Calculations on hexagonal Mn<sub>2</sub>Si in P6<sub>3</sub>/mmc with r²SCAN yield a Mn 3d projected DOS at the Fermi level (states/eV per Mn atom) of 0.37 and a Si 3p projected DOS at the Fermi level (states/eV per Si atom) of 0.18.
Calculations on Mg6RhAg in I4/mmm with r²SCAN yield a V/N of 19 Å³/atom.
With r2SCAN+rVV10, we obtain for K5AuBr4 in C2/m a minimum K–Br interatomic distance of 3.26 Å and a minimum K–Au interatomic distance of 3.29 Å.
Calculations on orthorhombic Ca<sub>7</sub>CrN<sub>6</sub> in Pbcn with HSE06 yield a calculated energy gap of 1.8 eV.
Calculations on tetragonal Fe<sub>2</sub>Rh<sub>4</sub>InAl in P4/mmm with r²SCAN yield a logarithmic derivative of the magnetic moment with respect to volume of 0.39 and a K of 202 GPa.
With r2SCAN+U, we obtain for orthorhombic La<sub>2</sub>Mo<sub>2</sub>O<sub>7</sub> in Pnnm a m<sub>e</sub>* of 1.40 mₑ.
Calculations on monoclinic Ag<sub>3</sub>In(PO<sub>4</sub>)<sub>2</sub> in C2/m with r2SCAN shifted to the HSE06 gap yield a refractive index n for 589 nm light polarised at 23° to the c axis of 1.87, a refractive index along the b axis at 589 nm of 1.87 and an index of refraction at 18° to the a-axis for a wavelength of 589 nm of 1.88.
Calculations on cubic Bi<sub>12</sub>NbO<sub>20</sub> in I23 with r²SCAN yield a density of states at the Fermi energy of 0.15 per eV per atom.
With r²SCAN, we obtain for monoclinic LaMoO<sub>4</sub>Br in Pc a splitting of the top two valence bands of 0.33 eV.
With HSE06, we obtain for monoclinic CdHfGeO<sub>5</sub> in C2/c a calculated smallest valence-to-conduction band separation at the same k-point of 4.23 eV, a calculated energy gap including spin-orbit interaction of 4.20 eV and a calculated direct gap E<sub>g</sub>,dir with spin-orbit coupling included of 4.22 eV.
Calculations on orthorhombic CeCuGe<sub>2</sub> in Cmcm with r²SCAN yield a Ce 5d projected DOS at the Fermi level (states/eV per Ce atom) of 0.32, a Ce 4f projected DOS at the Fermi level (states/eV per Ce atom) of 0.60, a Cu 3d projected DOS at the Fermi level (states/eV per Cu atom) of 0.099, a Ge 4s projected DOS at the Fermi level (states/eV per Ge atom) of 0.046 and a Ge 4p projected DOS at the Fermi level (states/eV per Ge atom) of 0.25.
With r²SCAN, we obtain for orthorhombic Ag<sub>7</sub>SeF<sub>5</sub> in Cmcm an Ag 4d orbital occupancy per atom of 9.9, a centroid of the occupied Ag 4d PDOS (E<sub>F</sub> = 0) of -2.96 eV, a Se 4p orbital occupancy per atom of 4.8, a centroid of the occupied Se 4p PDOS (E<sub>F</sub> = 0) of -3.55 eV, a F 2p orbital occupancy per atom of 5.7 and a centroid of the occupied F 2p PDOS (E<sub>F</sub> = 0) of -4.60 eV.